HfAt2O7 (Cmcm, #63); r2SCAN shifted to the HSE06 gap with spin–orbit coupling; onset of direct absorption at 1 per μm 3.18 eV; computed onset above band gap 0.09 eV; onset of direct absorption at 10 per μm 3.27 eV; direct absorption at 589 nm 0.00 per μm; efficiency of an ideal solar cell 0.5 μm thick by direct absorption 2.8 %
AgP3O8 (C2/m, #12); r2SCAN shifted to the HSE06 gap; onset of direct absorption at 1 per μm 5.93 eV; computed onset above band gap 1.02 eV; onset of direct absorption at 10 per μm 8.05 eV; direct absorption at 589 nm 0.00 per μm; efficiency of an ideal solar cell 0.5 μm thick by direct absorption 0.0 %